Computed values

crystal, case, theory, remark, "log10 θ_eq of the intact molecule at 250 °C, neglecting reactions"
TiN(100) (clean surface), "tetrakis(dimethylamido)hafnium adsorbed on a full inhibitor layer of butylphosphonic acid (bound by BuPO3H2 → PC4H10O3* + ½ H2; 5.6 per nm²), less one molecule per cell,, 1.78 nm² supercell, gas pressure 10 Pa", transition-state theory on rev-vdW-DF2//r²SCAN+rVV10, not checked against measurements; with estimated vibrations, -11.2
bare ruthenium(0001), "(1-ethyl-1,4-cyclohexadiene)(ethylbenzene)ruthenium adsorbed on a full inhibitor layer of aniline (bound by aniline → C6H6N* + ½ H2; 1.9 per nm²), less one molecule per cell,, 1.57 nm² supercell, gas pressure 10 Pa", transition-state theory on rev-vdW-DF2//r²SCAN+rVV10, not checked against measurements; with estimated vibrations, 0.0
amorphous SiO2 with 4.1 OH per nm², "(cyclopentadienyl)indium adsorbed on a full inhibitor layer of (dimethylamino)trimethylsilane (bound by SiMe3(NMe2) + H* → SiC3H9* + C2H7N; 2.8 per nm²), 1.45 nm² cell, gas at 10 Pa", transition-state theory on rev-vdW-DF2//r²SCAN+rVV10, not checked against measurements; one patch of a glass that a learned potential made; the slab has a lower form; with estimated vibrations, -9.3
bare tungsten(110), "tetrakis(dimethylamido)hafnium adsorbed on a full inhibitor layer of chlorotrimethylsilane (bound by SiMe3Cl → SiC3H9* + Cl*; 2.0 per nm²), 1.48 nm² supercell, gas pressure 10 Pa", transition-state theory on rev-vdW-DF2//r²SCAN+rVV10, "not checked against measurements; the inhibitors move aside, over an unknown barrier; with estimated vibrations", -8.1
bare molybdenum(110), "Mo(CO)6 adsorbed on a full inhibitor layer of 1-hexyne (bound by BuCCH → C6H9* + ½ H2; 5.9 per nm²), 1.54 nm² supercell, gas pressure 10 Pa", transition-state theory on optB88-vdW//r²SCAN+rVV10, not checked against measurements; with estimated vibrations, -9.0
dimerized Si(100)-(2×1) surface saturated with one H atom per dimer atom, "bis(cyclopentadienyl)dihydridomolybdenum adsorbed, 1.18 nm² supercell, gas pressure 10 Pa", transition-state theory on r²SCAN+rVV10, not checked against measurements, -9.1
OH-terminated amorphous HfO2 (6.7 OH nm⁻²), "tetrakis(tert-butoxo)hafnium adsorbed on a full inhibitor layer of aniline (bound by aniline + OH* → C6H6N* + H2O; 4.2 per nm²), 1.19 nm² supercell, gas pressure 10 Pa", transition-state theory on HSE06-D3(BJ)//r²SCAN+rVV10, not checked against measurements; crowded by its periodic images; one patch of a glass that a learned potential made; with estimated vibrations, -7.4
OH-terminated amorphous Al2O3 (7.2 OH nm⁻²), "bis(cyclopentadienyl)dihydridomolybdenum adsorbed on a full inhibitor layer of aniline (bound by aniline + OH* → C6H6N* + H2O; 4.5 per nm²), 1.11 nm² supercell, gas pressure 10 Pa", transition-state theory on rev-vdW-DF2//r²SCAN+rVV10, not checked against measurements; one patch of a glass that a learned potential made; the slab has a lower form; with estimated vibrations, -9.7